Within the study of adsorption in HSE06+D4 (starting from r²SCAN's structures), the (0001) surface of ScPt9In4 (space group P63/mmc) is found to have an adsorption energy of H by HSE06+D4 of -0.82 eV, an adsorption energy of S by HSE06+D4 of -1.80 eV and an adsorption energy of H less that of S by HSE06+D4 of 0.98 eV.